Relaxed structures from a DFT study of Ba on C's site in SiC (P63mc)

They can include metastable forms and reference structures, such as a clean host or a free molecule. Learned potentials proposed many of the starting structures, and made any amorphous part.

A periodic cell (BaC47Si48, charge +1, net moment 3 μB), relaxed in DD-RSH-CAM with forces of up to 0.11 eV/Å left:
96
Lattice="0 0 10.0772 9.2335 5.3309 0 0 10.6619 0" pbc="T T T"
Si 3.087 5.338 0.002
Si 1.544 7.983 0.002
Si 4.608 7.999 0.001
Si 6.148 10.669 0.001
Si 4.63 13.328 0.002
Si 7.694 13.315 0.002
Si 0.001 1.776 1.653
C 1.581 2.688 1.864
C 0.002 5.325 1.875
C 3.085 5.334 1.886
C 6.16 5.331 1.875
C 1.541 7.989 1.886
C 4.613 7.999 1.886
C 7.656 8.018 1.863
C 0.002 10.615 1.864
C 3.076 10.663 1.875
C 6.152 10.664 1.886
C 4.625 13.329 1.886
C 7.697 13.319 1.886
Si 4.623 4.444 2.509
Si 1.545 4.457 2.499
Si 0.002 7.098 2.509
Si 3.08 7.107 2.518
Si 6.139 7.102 2.499
Si 1.552 9.759 2.5
Si 4.611 9.777 2.509
Si 7.691 9.789 2.499
Si 3.095 12.434 2.5
Si 6.158 12.437 2.518
Si 7.683 15.09 2.499
C 7.661 4.432 4.39
C 1.536 4.478 4.389
C 4.644 4.455 4.393
C 0.005 7.075 4.393
C 3.083 7.108 4.404
C 6.132 7.08 4.389
Ba 9.23 7.106 4.404
C 1.577 9.76 4.387
C 4.592 9.791 4.393
C 7.704 9.812 4.387
C 3.107 12.416 4.389
C 6.16 12.439 4.404
Si 0.002 5.333 5.044
Si 6.153 5.327 5.045
Si 3.127 5.361 5.049
Si 1.547 7.945 5.05
Si 3.082 10.659 5.044
Si 4.669 13.35 5.049
Si 4.577 8.023 5.053
Si 6.117 10.69 5.05
Si 7.7 13.274 5.052
Si 2.25 3.075 5.33
Si 6.983 8.409 5.331
Si 0.003 9.833 5.332
C 0.001 5.335 6.923
C 6.151 5.326 6.923
C 3.087 5.354 6.94
C 1.56 7.972 6.941
C 4.59 7.99 6.942
C 3.083 10.657 6.922
C 6.147 10.689 6.941
C 4.643 13.32 6.94
C 7.678 13.304 6.942
C 1.537 2.663 6.972
C 9.232 5.335 6.973
C 7.7 7.99 6.973
Si 0.003 3.573 7.554
Si 3.132 3.583 7.572
Si 1.553 6.213 7.573
Si 4.615 6.232 7.571
Si 7.677 6.206 7.556
Si 0.002 8.821 7.567
Si 3.073 8.873 7.572
Si 6.104 8.914 7.566
Si 1.559 11.539 7.554
Si 7.684 11.547 7.572
Si 4.621 11.561 7.573
Si 6.168 14.204 7.572
C 0.002 3.571 9.43
C 7.679 6.208 9.431
C 0.004 8.845 9.448
C 6.125 8.905 9.448
C 1.556 11.54 9.431
C 3.113 3.572 9.45
C 1.544 6.21 9.46
C 4.623 6.226 9.459
C 3.072 8.885 9.459
C 7.694 11.542 9.459
C 4.613 11.555 9.46
C 6.167 14.214 9.459
Si 1.569 2.681 10.003
Si 7.666 8.011 10.002
Si 0.001 10.627 10.003
Si 0.002 5.335 10.068
Si 6.151 5.326 10.068
Si 3.084 10.658 10.069

A periodic cell (BaC47Si48, net moment 2 μB), relaxed in DD-RSH-CAM:
96
Lattice="0 0 10.0772 9.2335 5.3309 0 0 10.6619 0" pbc="T T T"
Si 3.081 5.331 0.001
Si 1.54 7.992 0.001
Si 4.617 7.999 0
Si 6.154 10.661 0.001
Si 4.62 13.326 0.001
Si 7.698 13.323 0
Si 0.002 1.776 1.591
C 1.593 2.695 1.888
C 0.002 5.322 1.875
C 3.088 5.337 1.887
C 6.162 5.332 1.876
C 1.542 7.987 1.887
C 4.611 7.999 1.886
C 7.646 8.025 1.885
C 0.002 10.602 1.885
C 3.074 10.665 1.875
C 6.151 10.667 1.886
C 4.628 13.329 1.887
C 7.696 13.317 1.887
Si 4.625 4.445 2.506
Si 1.551 4.451 2.5
Si 0.002 7.097 2.506
Si 3.08 7.107 2.516
Si 6.141 7.109 2.5
Si 1.544 9.758 2.501
Si 4.611 9.777 2.505
Si 7.685 9.784 2.5
Si 3.092 12.442 2.501
Si 6.158 12.437 2.516
Si 7.691 15.088 2.499
C 7.657 4.43 4.393
C 1.536 4.482 4.393
C 4.641 4.454 4.39
C 0.005 7.078 4.39
C 3.083 7.108 4.407
C 6.128 7.078 4.392
Ba 9.229 7.101 4.353
C 1.581 9.758 4.39
C 4.595 9.789 4.39
C 7.705 9.815 4.39
C 3.111 12.413 4.393
C 6.16 12.439 4.407
Si 0.002 5.337 5.042
Si 6.15 5.325 5.043
Si 3.085 10.657 5.042
Si 3.124 5.358 5.051
Si 1.545 7.949 5.052
Si 4.58 8.023 5.054
Si 6.12 10.686 5.052
Si 4.665 13.35 5.051
Si 7.701 13.278 5.054
Si 2.243 3.071 5.331
Si 6.991 8.404 5.331
Si 0.003 9.842 5.333
C 0.001 5.34 6.914
C 6.146 5.323 6.915
C 3.085 5.353 6.942
C 1.559 7.975 6.943
C 4.593 7.99 6.943
C 3.088 10.655 6.914
C 6.149 10.687 6.942
C 4.641 13.319 6.942
C 7.679 13.306 6.944
C 1.536 2.662 6.972
C 9.232 5.335 6.973
C 7.7 7.99 6.973
Si 0.003 3.579 7.55
Si 3.126 3.579 7.584
Si 1.551 6.215 7.575
Si 4.614 6.231 7.573
Si 7.671 6.203 7.552
Si 0.002 8.829 7.581
Si 3.075 8.874 7.574
Si 6.11 8.911 7.58
Si 1.564 11.536 7.55
Si 7.686 11.549 7.574
Si 4.622 11.559 7.575
Si 6.167 14.204 7.573
C 0.002 3.596 9.407
C 7.657 6.195 9.406
C 1.578 11.527 9.408
C 3.096 3.562 9.457
C 1.543 6.216 9.461
C 4.619 6.223 9.459
C 0.004 8.863 9.456
C 3.077 8.882 9.461
C 6.141 8.896 9.455
C 7.694 11.548 9.461
C 4.618 11.552 9.461
C 6.162 14.212 9.46
Si 0 0.02 10.026
Si 1.52 2.653 10.028
Si 7.714 7.983 10.025
Si 0.002 5.335 10.063
Si 6.151 5.326 10.063
Si 3.084 10.658 10.064

A periodic cell (BaC47Si48, charge -1, net moment 1 μB), relaxed in DD-RSH-CAM with forces of up to 0.16 eV/Å left:
96
Lattice="0 0 10.0772 9.2335 5.3309 0 0 10.6619 0" pbc="T T T"
Si 1.536 7.992 -0.001
Si 4.615 7.997 0.006
Si 6.154 10.663 0.007
Si 0.003 1.775 1.594
C 1.596 2.692 1.877
C 3.083 5.333 1.884
C 6.161 5.336 1.87
C 1.542 7.986 1.885
C 4.607 7.997 1.891
C 7.644 8.026 1.89
C 0.006 10.6 1.877
C 3.079 10.66 1.87
C 6.15 10.67 1.892
C 9.23 10.653 1.87
C 4.628 13.328 1.884
C 7.697 13.321 1.886
Si 1.543 4.446 2.502
Si 4.624 4.447 2.505
Si 0 7.097 2.506
Si 3.073 7.1 2.529
Si 6.139 7.11 2.503
Si 1.548 9.757 2.503
Si 4.612 9.775 2.509
Si 7.683 9.784 2.505
Si 3.094 12.436 2.502
Si 6.159 12.446 2.529
Si 7.69 15.096 2.501
Ba 0.037 1.77 4.35
C 1.509 4.464 4.378
C 4.654 4.466 4.376
C 7.655 4.457 4.38
C 0 7.064 4.38
C 3.067 7.088 4.415
C 6.115 7.089 4.396
C 1.59 9.758 4.381
C 4.602 9.782 4.396
C 7.689 9.819 4.396
C 3.109 12.397 4.379
C 6.163 12.463 4.415
Si 0.002 5.333 5.036
Si 6.152 5.329 5.035
Si 4.552 8.008 5.046
Si 3.085 10.656 5.035
Si 6.115 10.716 5.046
Si 4.632 2.708 5.066
Si 3.118 5.311 5.066
Si 1.518 7.959 5.062
Si 7.728 13.303 5.065
Si 2.276 3.083 5.341
Si 7.002 8.397 5.32
Si 0.003 9.824 5.339
C 0.004 5.34 6.914
C 6.147 5.323 6.914
C 4.601 7.997 6.939
C 3.085 10.656 6.915
C 6.149 10.677 6.939
C 1.522 2.657 6.977
C 9.229 5.35 6.98
C 3.092 5.369 6.96
C 1.571 7.968 6.955
C 7.689 7.998 6.971
C 4.659 13.311 6.96
C 7.672 13.296 6.957
Si 0.004 3.578 7.548
Si 3.126 3.578 7.541
Si 7.672 6.205 7.55
Si 0.002 8.832 7.544
Si 1.559 6.217 7.58
Si 4.616 6.233 7.575
Si 3.075 8.875 7.574
Si 6.109 8.912 7.591
Si 1.557 11.541 7.553
Si 7.685 11.547 7.574
Si 4.624 11.558 7.575
Si 6.17 14.199 7.579
C 0.002 3.595 9.407
C 3.101 3.563 9.442
C 7.658 6.196 9.406
C 0.005 8.859 9.443
C 1.579 11.526 9.414
C 1.541 6.213 9.465
C 4.621 6.226 9.462
C 3.08 8.88 9.461
C 6.141 8.895 9.462
C 4.62 11.55 9.462
C 7.691 11.546 9.462
C 6.164 14.216 9.465
Si 0.001 0.01 10.02
Si 1.532 2.658 10.02
Si 7.722 7.978 10.032
Si 4.617 2.668 10.074
Si 3.08 5.324 10.075
Si 6.152 5.329 10.064
Si 3.087 10.655 10.065
Si 9.232 10.665 10.064
Si 7.703 13.327 10.076

A periodic cell (BaC47Si48, charge -2), relaxed in DD-RSH-CAM:
96
Lattice="0 0 10.0772 9.2335 5.3309 0 0 10.6619 0" pbc="T T T"
Si 4.615 2.668 0
Si 3.082 5.325 0
Si 1.534 7.993 0.001
Si 4.62 8.002 0
Si 6.152 10.656 0.001
Si 7.703 13.324 0
Si 0 1.776 1.59
C 1.594 2.695 1.879
C 0.001 5.324 1.864
C 3.084 5.337 1.886
C 6.16 5.331 1.866
C 1.542 7.988 1.888
C 4.609 7.998 1.886
C 7.642 8.026 1.876
C 0 10.599 1.877
C 3.075 10.663 1.865
C 6.152 10.666 1.887
C 4.627 13.326 1.887
C 7.694 13.317 1.887
Si 4.625 4.445 2.509
Si 1.545 4.451 2.505
Si 0.001 7.096 2.508
Si 3.078 7.107 2.54
Si 6.141 7.106 2.504
Si 1.545 9.763 2.505
Si 4.609 9.777 2.507
Si 7.69 9.783 2.505
Si 3.089 12.437 2.506
Si 6.157 12.437 2.54
Si 7.687 15.09 2.504
Ba 0.023 1.781 4.371
C 7.649 4.433 4.379
C 1.523 4.481 4.378
C 4.654 4.462 4.379
C 0.001 7.064 4.38
C 3.08 7.106 4.423
C 6.127 7.07 4.379
C 1.583 9.77 4.378
C 4.581 9.794 4.38
C 7.715 9.813 4.377
C 3.103 12.403 4.379
C 6.157 12.438 4.423
Si 0.003 5.33 5.029
Si 6.155 5.328 5.029
Si 3.08 10.662 5.029
Si 4.636 2.701 5.066
Si 3.122 5.327 5.066
Si 1.517 7.965 5.065
Si 4.602 8.031 5.062
Si 6.121 10.655 5.065
Si 7.719 13.291 5.062
Si 2.277 3.091 5.341
Si 6.973 8.413 5.335
Si 0.001 9.82 5.338
C 0.003 5.338 6.914
C 6.15 5.325 6.914
C 3.087 10.657 6.914
C 0.001 0.015 6.983
C 1.527 2.657 6.98
C 3.092 5.371 6.963
C 1.571 7.965 6.96
C 4.581 7.988 6.956
C 7.709 7.987 6.984
C 6.146 10.701 6.959
C 4.661 13.316 6.963
C 7.672 13.296 6.957
Si 0.003 3.571 7.548
Si 3.125 3.579 7.532
Si 7.68 6.208 7.549
Si 0.003 8.832 7.533
Si 6.114 8.91 7.533
Si 1.558 11.541 7.549
Si 1.558 6.216 7.579
Si 4.614 6.237 7.578
Si 3.073 8.871 7.577
Si 7.682 11.548 7.577
Si 4.626 11.564 7.579
Si 6.172 14.2 7.578
C 0.001 3.597 9.409
C 3.099 3.564 9.443
C 7.656 6.195 9.407
C 0.003 8.858 9.443
C 6.135 8.897 9.442
C 1.579 11.526 9.41
C 1.543 6.214 9.466
C 4.622 6.224 9.465
C 3.075 8.883 9.465
C 7.694 11.545 9.465
C 4.615 11.553 9.466
C 6.165 14.214 9.465
Si -0.001 0.013 10.021
Si 1.528 2.657 10.023
Si 7.707 7.987 10.02
Si 0.001 5.335 10.064
Si 6.152 5.326 10.064
Si 3.084 10.658 10.064

A periodic cell (BaC47Si48, charge +2, net moment 4 μB), relaxed in DD-RSH-CAM:
96
Lattice="0 0 10.0772 9.2335 5.3309 0 0 10.6619 0" pbc="T T T"
Si 3.087 5.341 0.004
Si 1.546 7.982 0.004
Si 4.605 7.997 0.004
Si 6.149 10.672 0.004
Si 4.632 13.327 0.004
Si 7.691 13.313 0.004
Si -0.001 1.775 1.626
C 1.578 2.686 1.863
C 0.001 5.325 1.882
C 3.085 5.333 1.887
C 6.16 5.331 1.882
C 1.54 7.988 1.888
C 4.612 7.999 1.887
C 7.658 8.016 1.862
C 0.001 10.617 1.862
C 3.075 10.663 1.882
C 6.151 10.664 1.887
C 4.624 13.329 1.888
C 7.696 13.319 1.887
Si 4.622 4.443 2.508
Si 1.546 4.456 2.495
Si 0 7.1 2.508
Si 3.078 7.106 2.51
Si 6.138 7.104 2.494
Si 1.548 9.758 2.495
Si 4.612 9.774 2.507
Si 7.688 9.787 2.495
Si 3.094 12.435 2.496
Si 6.156 12.437 2.51
Si 7.684 15.088 2.494
Ba 0.015 1.777 4.356
C 7.663 4.426 4.391
C 1.537 4.473 4.391
C 4.637 4.452 4.396
C 0.001 7.083 4.397
C 3.08 7.107 4.399
C 6.127 7.085 4.391
C 1.569 9.761 4.391
C 4.598 9.784 4.397
C 7.7 9.804 4.391
C 3.104 12.419 4.392
C 6.157 12.437 4.398
Si 0.003 5.335 5.049
Si 6.152 5.326 5.049
Si 3.126 5.367 5.046
Si 1.55 7.941 5.045
Si 4.564 8.016 5.045
Si 3.084 10.659 5.049
Si 6.115 10.696 5.045
Si 4.674 13.346 5.046
Si 7.687 13.268 5.045
Si 2.235 3.066 5.331
Si 7.013 8.387 5.325
Si 9.232 15.201 5.327
C 0.003 5.337 6.922
C 3.087 5.35 6.937
C 6.151 5.326 6.922
C 1.554 7.979 6.936
C 4.599 7.993 6.934
C 3.086 10.658 6.922
C 6.151 10.68 6.935
C 4.64 13.322 6.937
C 7.685 13.31 6.935
C 1.542 2.665 6.977
C 7.696 7.995 6.978
C 0.002 10.66 6.978
Si 0.003 3.581 7.558
Si 3.136 3.585 7.592
Si 1.551 6.215 7.573
Si 4.619 6.229 7.573
Si 7.672 6.204 7.558
Si 0.003 8.82 7.592
Si 3.074 8.879 7.572
Si 6.103 8.916 7.592
Si 1.567 11.536 7.558
Si 7.69 11.546 7.572
Si 4.621 11.558 7.573
Si 6.168 14.209 7.573
C 0.003 3.572 9.431
C 7.679 6.208 9.43
C 1.558 11.54 9.432
C 3.114 3.572 9.458
C 1.545 6.211 9.459
C 4.624 6.226 9.458
C 0.003 8.844 9.458
C 3.072 8.884 9.459
C 6.123 8.905 9.457
C 7.693 11.543 9.459
C 4.615 11.556 9.459
C 6.167 14.215 9.459
Si 1.57 2.681 10.003
Si 7.666 8.012 10.001
Si 0.001 10.626 10.002
Si 0.002 5.337 10.07
Si 6.151 5.326 10.07
Si 3.086 10.657 10.071

A periodic cell (BaC47Si48, charge +4), relaxed in DD-RSH-CAM with forces of up to 0.13 eV/Å left:
96
Lattice="0 0 10.0772 9.2335 5.3309 0 0 10.6619 0" pbc="T T T"
Si 3.087 5.345 0.004
Si 1.55 7.981 0.004
Si 4.603 7.995 0.004
Si 6.15 10.676 0.004
Si 4.636 13.325 0.004
Si 7.688 13.312 0.004
Si 0.002 1.776 1.61
C 1.577 2.685 1.867
C 4.625 2.67 1.888
C 0.003 5.323 1.894
C 3.088 5.333 1.888
C 6.163 5.332 1.894
C 1.539 7.987 1.888
C 4.613 8.001 1.888
C 7.661 8.016 1.867
C 0.002 10.62 1.867
C 3.074 10.665 1.894
C 6.15 10.663 1.888
C 7.698 13.318 1.888
Si 4.622 4.443 2.505
Si 1.553 4.454 2.488
Si 0.001 7.101 2.505
Si 3.079 7.106 2.49
Si 6.138 7.109 2.488
Si 1.546 9.754 2.488
Si 4.613 9.775 2.505
Si 7.683 9.787 2.489
Si 3.097 12.442 2.488
Si 6.157 12.437 2.49
Si 7.689 15.085 2.488
Ba 9.217 7.097 4.305
C 4.631 4.449 4.405
C 1.548 4.463 4.407
C 0.003 7.092 4.405
C 3.08 7.106 4.386
C 6.138 7.097 4.406
C 1.562 9.754 4.404
C 4.606 9.781 4.405
C 7.692 9.8 4.404
C 3.102 12.433 4.406
C 6.157 12.438 4.386
C 7.679 15.091 4.407
Si 3.136 5.386 5.042
Si 1.565 7.924 5.042
Si 4.546 8.015 5.044
Si 6.108 10.717 5.042
Si 4.695 13.346 5.041
Si 7.677 13.252 5.044
Si 0.001 5.34 5.065
Si 6.15 5.325 5.066
Si 3.089 10.655 5.065
Si 2.183 3.035 5.317
Si 7.04 8.376 5.321
Si 0.004 9.903 5.321
C 0.002 5.339 6.926
C 3.085 5.339 6.923
C 6.149 5.324 6.926
C 1.547 7.984 6.924
C 4.605 7.995 6.926
C 3.087 10.656 6.926
C 6.15 10.672 6.924
C 4.629 13.326 6.923
C 7.69 13.315 6.926
C 1.544 2.667 6.961
C 7.691 7.996 6.962
C 0 10.655 6.962
Si 0.002 3.591 7.561
Si 3.147 3.591 7.619
Si 1.546 6.212 7.575
Si 4.622 6.226 7.574
Si 7.663 6.199 7.563
Si 0.002 8.808 7.618
Si 3.073 8.882 7.575
Si 6.092 8.921 7.617
Si 1.574 11.53 7.561
Si 7.692 11.544 7.575
Si 4.616 11.556 7.575
Si 6.166 14.213 7.574
C 0.003 3.571 9.43
C 7.68 6.209 9.43
C 1.557 11.541 9.43
C 3.112 3.571 9.464
C 1.546 6.212 9.458
C 4.622 6.225 9.457
C 0.004 8.847 9.464
C 3.074 8.884 9.458
C 6.127 8.904 9.464
C 7.694 11.544 9.458
C 4.616 11.556 9.458
C 6.166 14.214 9.457
Si 1.568 2.68 10.002
Si 7.669 8.011 10.002
Si 0.001 10.629 10.002
Si 0.003 5.337 10.072
Si 6.151 5.326 10.072
Si 3.086 10.658 10.072

A periodic cell (BaC47Si48, charge +1, net moment 1 μB), relaxed in DD-RSH-CAM with forces of up to 0.11 eV/Å left:
96
Lattice="0 0 10.0772 9.2335 5.3309 0 0 10.6619 0" pbc="T T T"
Si 3.08 5.333 0
Si 1.543 7.991 0.003
Si 4.616 7.997 0.001
Si 6.154 10.664 0.001
Si 4.62 13.326 0
Si 7.695 13.323 0.002
Si 0.003 1.778 1.582
C 1.592 2.696 1.886
C 0.001 5.323 1.881
C 3.089 5.337 1.885
C 6.164 5.333 1.881
C 1.543 7.985 1.889
C 4.612 8 1.886
C 7.648 8.026 1.886
C 0.003 10.606 1.891
C 3.073 10.664 1.882
C 6.15 10.668 1.886
C 4.626 13.33 1.886
C 7.696 13.317 1.889
Si 4.624 4.445 2.504
Si 1.553 4.453 2.497
Si 0.002 7.099 2.505
Si 3.082 7.106 2.505
Si 6.144 7.111 2.496
Si 1.544 9.754 2.498
Si 4.612 9.776 2.504
Si 7.682 9.785 2.498
Si 3.091 12.444 2.497
Si 6.155 12.439 2.505
Si 7.693 15.087 2.497
Ba 9.232 7.093 4.333
C 7.666 4.426 4.403
C 1.536 4.486 4.395
C 4.637 4.45 4.392
C 0.004 7.089 4.398
C 3.092 7.105 4.399
C 6.14 7.079 4.396
C 1.577 9.747 4.4
C 4.603 9.784 4.394
C 7.695 9.82 4.396
C 3.098 12.414 4.395
C 6.151 12.444 4.399
Si 0.001 5.342 5.048
Si 6.148 5.322 5.049
Si 3.123 5.361 5.048
Si 1.564 7.932 5.045
Si 4.575 8.018 5.05
Si 3.088 10.654 5.048
Si 6.118 10.701 5.046
Si 7.684 13.267 5.049
Si 4.664 13.35 5.048
Si 2.223 3.063 5.327
Si 7.013 8.391 5.326
Si 0.005 9.863 5.329
C 0.001 5.341 6.915
C 3.082 5.348 6.937
C 6.143 5.322 6.916
C 1.552 7.981 6.934
C 4.599 7.993 6.937
C 3.09 10.654 6.915
C 6.152 10.68 6.935
C 4.637 13.321 6.937
C 7.684 13.311 6.937
C 1.538 2.662 6.972
C 9.231 5.329 6.967
C 7.695 7.99 6.971
Si 0.002 3.584 7.553
Si 3.127 3.58 7.598
Si 1.548 6.215 7.575
Si 4.614 6.228 7.573
Si 7.665 6.199 7.554
Si 0.001 8.824 7.606
Si 3.076 8.877 7.574
Si 6.108 8.912 7.599
Si 1.57 11.533 7.553
Si 7.69 11.547 7.574
Si 4.621 11.557 7.574
Si 6.164 14.207 7.574
C 0.002 3.596 9.407
C 7.657 6.196 9.406
C 1.579 11.528 9.408
C 3.097 3.563 9.46
C 1.542 6.217 9.46
C 4.619 6.223 9.458
C 0.005 8.866 9.465
C 3.078 8.881 9.46
C 6.141 8.897 9.461
C 7.694 11.55 9.46
C 4.619 11.552 9.459
C 6.162 14.212 9.459
Si 0 0.026 10.029
Si 1.523 2.655 10.026
Si 7.715 7.983 10.025
Si 0.001 5.336 10.064
Si 6.151 5.326 10.064
Si 3.085 10.657 10.064
